PET-OMat-S (machine-learned potential) run on CdCaC₂O₆ (R-3), +1.5% biaxial strain parallel to (10-10) finished: energy relative to the unstrained cell = 1.949 meV/atom, mean in-plane stress, positive in tension = 1.684 GPa
MACE-MPA-0 (machine-learned potential) run on ZnHgMg₂O₄ (P4/mmm), ε_biax = +1.5% in the (100) plane, all other strains zero finished: energy relative to the unstrained cell = 4.412 meV/atom, mean in-plane stress, positive in tension = 3.926 GPa
SevenNet-0+D3(BJ) (machine-learned potential) run on wurtzite CdSe (P63mc), +1.5% biaxial strain in the (0001) plane, other dimensions held finished: energy relative to the unstrained cell = 4.389 meV/atom, mean in-plane stress, positive in tension = 1.568 GPa
DFT-PBE run on Co₃IrSi₄ (R3), [0001], [1-100] shear strain component = +3% finished: energy relative to the unstrained cell = 3.119 meV/atom, shear stress = 2.909 GPa